DFT results

formula & space group & method & formation energy [eV per atom] \\
\hline
NbZrCGe & P-6m2 & rev-vdW-DF2 & -0.75 \\